Task: estimate the DFT-PBEsol result for rhombohedral zinc germanium diphosphide (space group R3m).
Answer: density of states N(E) averaged over approximately E_F ± 0.4 eV 0.145 states/eV per atom

Q: What does optPBE-vdW give for orthorhombic Cr₂HfZrTa₂C₆ (space group Pmm2) (superlattice period 1 + 1)?
A: The density of states N(E) averaged over approximately E_F ± 0.4 eV is 0.437 states/eV per atom, the spin polarization near E_F is 38.55 % and the max. atomic spin moment m_s is 1.992 μ_B.

Task: estimate the DFT (r2SCAN) result for Sr6Sn2O (space group P-3m1) (remark: doubtful: the average over energy may be far from the value at the Fermi level itself, and can even change the other way).
Answer: density of states N(E) averaged over approximately E_F ± 0.4 eV 0.212 states/eV per atom

Q: What does DFT-PBEsol give for tetragonal NiSiGe (space group P4/nmm) (superlattice period 1 + 1)?
A: The density of states N(E) averaged over approximately E_F ± 0.4 eV is 0.330 states/eV per atom.

Task: estimate the vdW-DF2 result for orthorhombic Ca₂Al₂Ga₂SnGe (space group Cmmm) (superlattice period 1 + 1).
Answer: density of states N(E) averaged over approximately E_F ± 0.4 eV 0.511 states/eV per atom

Task: estimate the TASK result for orthorhombic ScCo₂AlGa (space group Cmmm) (superlattice period 1 + 1).
Answer: density of states N(E) averaged over approximately E_F ± 0.4 eV 0.585 states/eV per atom

Task: estimate the DFT-PBEsol result for tetragonal Ti₂Cu₃ (space group I4/mmm).
Answer: density of states N(E) averaged over approximately E_F ± 0.4 eV 0.868 states/eV per atom, spin polarization near E_F 1.70 % and max. atomic spin moment m_s 0.286 μ_B

Q: What does DFT-PBEsol give for tetragonal Fe₂Co₄ZnSi (space group P4/nmm) (superlattice period 2 + 2)?
A: The density of states N(E) averaged over approximately E_F ± 0.4 eV is 0.554 states/eV per atom, the spin polarization near E_F is -23.04 %, the max. atomic spin moment m_s is 2.698 μ_B, the magneto-crystalline anisotropy energy per atom (positive values indicate an easy axis) is 0.016 meV atom⁻¹, the MCA energy density (+ easy axis, − easy plane) is 0.229 MJ/m³ and the orbital contribution to the magnetic moment of the most magnetic element is 0.052 μ_B.

Task: estimate the DFT (r2SCAN) result for orthorhombic VWBC (space group Pmm2) (superlattice period 2 + 2).
Answer: density of states N(E) averaged over approximately E_F ± 0.4 eV 0.437 states/eV per atom

Task: estimate the DFT (r2SCAN) result for monoclinic W₄B₃C₃ (space group C2/m) (superlattice period 2 + 2).
Answer: density of states N(E) averaged over approximately E_F ± 0.4 eV 0.311 states/eV per atom

Task: estimate the r2SCAN+D3(BJ)-ATM+SOC result for cubic ordered Mo₃Mg₀.₅Cd₀.₅ (space group Pm3̄) (superlattice period 1 + 1) (remark: doubtful: the average over energy may be far from the value at the Fermi level itself, and can even change the other way).
Answer: density of states N(E) averaged over approximately E_F ± 0.4 eV 0.519 states/eV per atom

Task: estimate the r2SCAN+D3(BJ) result for monoclinic ZrWSe₄ (space group Cm).
Answer: density of states N(E) averaged over approximately E_F ± 0.4 eV 0.467 states/eV per atom

Task: estimate the DFT-PBEsol result for NbPt3 (space group I4/mmm).
Answer: density of states N(E) averaged over approximately E_F ± 0.4 eV 0.556 states/eV per atom

Task: estimate the hybrid DFT (HSE06) result for BaSrMgZnN (space group Pmm2) (2 + 2 superlattice).
Answer: density of states N(E) averaged over approximately E_F ± 0.4 eV 0.551 states/eV per atom

Q: What does AM05 give for tetragonal MnRhZn₂ (space group P4/mmm)?
A: The density of states N(E) averaged over approximately E_F ± 0.4 eV is 0.603 states/eV per atom, the spin polarization near E_F is -46.55 % and the max. atomic spin moment m_s is 3.567 μ_B.

Q: What does TM give for tetragonal TaVMo₂Mn₂Ge₂ (space group P4̄m2) (superlattice period 2 + 2) (remark: doubtful)?
A: The density of states N(E) averaged over approximately E_F ± 0.4 eV is 0.636 states/eV per atom, the spin polarization near E_F is -58.97 % and the max. atomic spin moment m_s is 1.938 μ_B.

Q: What does DFT (r2SCAN) give for orthorhombic Y₂AuZn (space group Pmma)?
A: The density of states N(E) averaged over approximately E_F ± 0.4 eV is 0.631 states/eV per atom.

Task: estimate the DFT (r2SCAN) result for tetragonal ScPtPdZn (space group I4̄m2).
Answer: density of states N(E) averaged over approximately E_F ± 0.4 eV 0.377 states/eV per atom

Task: estimate the optB86b-vdW result for tetragonal HfFeIr₂Co₂Al₂ (space group P4̄m2).
Answer: density of states N(E) averaged over approximately E_F ± 0.4 eV 0.752 states/eV per atom, spin polarization near E_F -41.07 % and max. atomic spin moment m_s 2.843 μ_B

Task: estimate the r2SCAN+rVV10 result for trigonal TiVMo₂Se₄Te₄ (space group P3m1) (superlattice period 2 + 2).
Answer: density of states N(E) averaged over approximately E_F ± 0.4 eV 0.338 states/eV per atom, spin polarization near E_F 12.68 % and max. atomic spin moment m_s 1.309 μ_B

Task: estimate the DFT (LDA) result for tetragonal Pd₄Ag₂ZnHg (space group P4/mmm) (superlattice period 1 + 1).
Answer: density of states N(E) averaged over approximately E_F ± 0.4 eV 0.277 states/eV per atom

Task: estimate the MS0 result for orthorhombic NbW₃ (space group Immm).
Answer: density of states N(E) averaged over approximately E_F ± 0.4 eV 0.404 states/eV per atom

Q: What does rSCAN give for tetragonal ordered Cr₂Al₀.₅Ga₀.₅ (space group P4/mmm) (superlattice period 1 + 1)?
A: The density of states N(E) averaged over approximately E_F ± 0.4 eV is 0.856 states/eV per atom, the spin polarization near E_F is -2.60 % and the max. atomic spin moment m_s is 0.477 μ_B.

Q: What does DFT (r2SCAN) give for tetragonal ordered Fe₃Al₀.₅Ga₀.₅ (space group P4/mmm) (superlattice period 1 + 1)?
A: The density of states N(E) averaged over approximately E_F ± 0.4 eV is 0.730 states/eV per atom, the spin polarization near E_F is -51.16 % and the max. atomic spin moment m_s is 2.526 μ_B.